Relaxed structures from a DFT study of an α-In2Se3-type monolayer of Ga2Se3; at -4% biaxial strain

They can include metastable forms, forms that only their symmetry keeps from distorting, and reference structures, such as a clean host or a free molecule. Many lattices were held, and may come from another functional.

A free-standing sheet (2 Ga and 3 Se atoms), relaxed in r2SCAN+rVV10:
5
Lattice="3.1394 -1.8125 0 3.1394 1.8125 0 0 0 21" pbc="T T F"
Se 2.41 -1.222 7.243
Ga 1.334 0.599 8.463
Se 2.425 0.291 10.5
Ga 4.753 -0.729 12.537
Se 3.728 1.061 13.757

A free-standing sheet (2 Ga and 3 Se atoms), relaxed in r2SCAN+rVV10 while held at one point of the path of reversal:
5
Lattice="3.1394 -1.8125 0 3.1394 1.8125 0 0 0 21" pbc="T T F"
Se 2.401 -1.258 7.251
Ga 1.324 0.552 8.473
Se 2.466 0.362 10.502
Ga 4.741 -0.726 12.54
Se 3.72 1.07 13.759

A free-standing sheet (2 Ga and 3 Se atoms), relaxed in r2SCAN:
5
Lattice="3.1536 -1.8207 0 3.1536 1.8207 0 0 0 21" pbc="T T F"
Se 2.455 -1.183 7.23
Ga 1.375 0.647 8.441
Se 2.411 0.308 10.5
Ga 4.753 -0.785 12.559
Se 3.724 1.015 13.77

A free-standing sheet (2 Ga and 3 Se atoms), relaxed in r2SCAN while held at one point of the path of reversal:
5
Lattice="3.1536 -1.8207 0 3.1536 1.8207 0 0 0 21" pbc="T T F"
Se 2.466 -1.188 7.233
Ga 1.383 0.636 8.445
Se 2.445 0.377 10.504
Ga 4.722 -0.815 12.566
Se 3.7 0.99 13.776

A free-standing sheet (2 Ga and 3 Se atoms), relaxed in PBEsol:
5
Lattice="3.1351 -1.81 0 3.1351 1.81 0 0 0 21" pbc="T T F"
Se 5.112 -0.015 7.403
Ga 0.923 -0.065 8.675
Se 2.583 0.198 10.5
Ga 5.116 -0.043 12.325
Se 0.897 -0.076 13.597

A free-standing sheet (2 Ga and 3 Se atoms), relaxed in PBEsol while held at one point of the path of reversal:
5
Lattice="3.1351 -1.81 0 3.1351 1.81 0 0 0 21" pbc="T T F"
Se 5.112 -0.016 7.408
Ga 0.923 -0.066 8.68
Se 2.583 0.199 10.505
Ga 5.116 -0.043 12.33
Se 0.897 -0.075 13.602

A free-standing sheet (2 Ga and 3 Se atoms), relaxed in LDA:
5
Lattice="3.1057 -1.7931 0 3.1057 1.7931 0 0 0 21" pbc="T T F"
Se 5.055 -0.024 7.427
Ga 0.908 -0.072 8.693
Se 2.567 0.192 10.5
Ga 5.071 -0.033 12.307
Se 0.892 -0.063 13.573
